Compound & Symmetry & Functional & Remark & Result \\
\hline
Sr6CN2S & P4/mmm & GGA-PBE & without LO-TO splitting & maximum zone-center phonon frequency (no LO-TO splitting) 443 cm-1 \\
wurtzite gallium monoarsenide & P6_3mc & GGA-PBE & - & wavenumber of the lowest-lying optical phonon at the Brillouin zone centre (negative if imaginary) 55.82 cm-1 \\
orthorhombic Al3N2P & Amm2 & r2SCAN+rVV10 & doubtful: it includes the strain energy of another functional's geometry & E_form -0.4 eV per atom \\
monoclinic O7Si2SnZn & C2 & DFT-LDA & - & electron effective mass m* 0.39 m₀ \\